First-principles data

| compound | space group | functional | result |
|---|---|---|---|
| LiAgCdSnSe4 | Pc | DFT (r2SCAN) | average volume per atom 27.2 Å3/atom |
| tricobalt phosphide (Co3P) | P4/nmm | DFT (PBEsol) | calculated band gap 0.00 eV |